Compound & Case & Theory & Remark & Energy of the final state relative to the neutral dangling bond alone, H2 in the gas and an electron at the conduction edge of Si0.25Ge0.75 [eV] \\
\hline
a Ge dangling bond (backed by two Ge and one Si) near the interface of SiO2 on relaxed Si0.25Ge0.75(001) & 0.5 Å into the Si0.25Ge0.75 from interface 2, total charge -1, reaction: Ge-H + H in a bond of the channel → bare Ge + H2 & HISS & one path at one site in one model; the bonds that change differ from those named; the products have a lower arrangement; the same calculation in HSE06 missed its lab check & 0.00 \\